Calculations on zinc tin magnesium oxide glass (Sn/(Zn+Sn+Mg) = 0.24, Mg/(Zn+Sn+Mg) = 0.18) with r²SCAN+rVV10 (remark: a learned potential made the glass; this method failed its lab check; its conductivities tend to be low) yield a Allen-Feldman thermal conductivity (600 K) of 0.905 W/(m K).
With r²SCAN+rVV10, we obtain for IGZO glass (In:Ga:Zn = 44:28:28) (remark: a learned potential made the glass; this method failed its lab check; its conductivities tend to be low) a Allen-Feldman thermal conductivity (100 K) of 0.456 W/(m K), a Allen-Feldman thermal conductivity (150 K) of 0.594 W/(m K), a Allen-Feldman thermal conductivity (200 K) of 0.686 W/(m K), a Allen-Feldman thermal conductivity (250 K) of 0.749 W/(m K), a Allen-Feldman thermal conductivity (400 K) of 0.845 W/(m K) and a Allen-Feldman thermal conductivity (500 K) of 0.873 W/(m K).
Calculations on zirconium lanthanum oxide glass (La/(Zr+La) = 0.42) with r²SCAN+rVV10 (remark: a learned potential made the glass; this method failed its lab check; its conductivities tend to be low) yield a Allen-Feldman thermal conductivity (100 K) of 0.432 W/(m K), a Allen-Feldman thermal conductivity (150 K) of 0.592 W/(m K), a Allen-Feldman thermal conductivity (200 K) of 0.703 W/(m K), a Allen-Feldman thermal conductivity (250 K) of 0.777 W/(m K), a Allen-Feldman thermal conductivity (400 K) of 0.888 W/(m K) and a Allen-Feldman thermal conductivity (500 K) of 0.921 W/(m K).
With r²SCAN+rVV10, we obtain for B2C3 glass (2.356 g/cc) (remark: a learned potential made the glass; this method failed its lab check; its conductivities tend to be low) a Allen-Feldman thermal conductivity (100 K) of 0.463 W/(m K), a Allen-Feldman thermal conductivity (150 K) of 0.842 W/(m K), a Allen-Feldman thermal conductivity (200 K) of 1.21 W/(m K), a Allen-Feldman thermal conductivity (250 K) of 1.52 W/(m K), a Allen-Feldman thermal conductivity (400 K) of 2.14 W/(m K) and a Allen-Feldman thermal conductivity (500 K) of 2.36 W/(m K).
With r²SCAN+rVV10, we obtain for HfLaSiON glass (27.4 at.% Hf, 9 at.% La, 2.7 at.% Si, 34.7 at.% O and 26.1 at.% N) (remark: a learned potential made the glass; this method failed its lab check; its conductivities tend to be low) a Allen-Feldman thermal conductivity (600 K) of 0.844 W/(m K).
Calculations on amorphous N55Si45 at 2.443 g/cm³ with r²SCAN+rVV10 (remark: a learned potential made the glass; this method failed its lab check; its conductivities tend to be low) yield a Allen-Feldman thermal conductivity (100 K) of 0.402 W/(m K), a Allen-Feldman thermal conductivity (150 K) of 0.641 W/(m K), a Allen-Feldman thermal conductivity (200 K) of 0.825 W/(m K), a Allen-Feldman thermal conductivity (250 K) of 0.962 W/(m K), a Allen-Feldman thermal conductivity (400 K) of 1.20 W/(m K) and a Allen-Feldman thermal conductivity (500 K) of 1.29 W/(m K).
Calculations on aluminum zirconium hafnium oxide glass (Zr/(Al+Zr+Hf) = 0.38, Hf/(Al+Zr+Hf) = 0.16) with r²SCAN+rVV10 (remark: a learned potential made the glass; this method failed its lab check; its conductivities tend to be low) yield a Allen-Feldman thermal conductivity (600 K) of 1.23 W/(m K).
With r²SCAN+rVV10, we obtain for titanium niobium silicon aluminum oxide glass (Nb/(Ti+Nb+Si+Al) = 0.29, Si/(Ti+Nb+Si+Al) = 0.17, Al/(Ti+Nb+Si+Al) = 0.16) (remark: a learned potential made the glass; this method failed its lab check; its conductivities tend to be low) a Allen-Feldman thermal conductivity (600 K) of 1.14 W/(m K).
Calculations on ITZO glass (Zn:Sn:In = 43:37:20) with r²SCAN+rVV10 (remark: a learned potential made the glass; this method failed its lab check; its conductivities tend to be low) yield a Allen-Feldman thermal conductivity (600 K) of 0.908 W/(m K).
Calculations on Se-In-Sn glass (19 at.% In and 11 at.% Sn, balance Se) with r²SCAN+rVV10 (remark: a learned potential made the glass; this method failed its lab check; its conductivities tend to be low) yield a Allen-Feldman thermal conductivity (100 K) of 0.156 W/(m K), a Allen-Feldman thermal conductivity (150 K) of 0.167 W/(m K), a Allen-Feldman thermal conductivity (200 K) of 0.171 W/(m K), a Allen-Feldman thermal conductivity (250 K) of 0.174 W/(m K), a Allen-Feldman thermal conductivity (400 K) of 0.176 W/(m K) and a Allen-Feldman thermal conductivity (500 K) of 0.177 W/(m K).
With r²SCAN+rVV10, we obtain for aluminum niobium hafnium oxide glass (Nb/(Al+Nb+Hf) = 0.29, Hf/(Al+Nb+Hf) = 0.27) (remark: a learned potential made the glass; this method failed its lab check; its conductivities tend to be low) a Allen-Feldman thermal conductivity (100 K) of 0.386 W/(m K), a Allen-Feldman thermal conductivity (150 K) of 0.563 W/(m K), a Allen-Feldman thermal conductivity (200 K) of 0.700 W/(m K), a Allen-Feldman thermal conductivity (250 K) of 0.803 W/(m K), a Allen-Feldman thermal conductivity (400 K) of 0.979 W/(m K) and a Allen-Feldman thermal conductivity (500 K) of 1.04 W/(m K).
Calculations on AlCaSiON glass (28 at.% Al, 8.5 at.% Ca, 5.9 at.% Si, 47.8 at.% O and 9.8 at.% N) with r²SCAN+rVV10 (remark: a learned potential made the glass; this method failed its lab check; its conductivities tend to be low) yield a Allen-Feldman thermal conductivity (600 K) of 1.40 W/(m K).